Computed values

compound & case & theory & remark & oxygen-17 quadrupolar coupling C_Q [MHz] \\
\hline
amorphous In-Ga-Zn oxide (In:Ga:Zn = 2:3:1) & O atom (bonded to 1 In, 2 Ga and 1 Zn at 1.89 to 2.13 Å), defect-free, quenched sample 5 & HSE06 on r2SCAN geometries & such values missed their lab check; a learned potential made the glass & -2.26 \\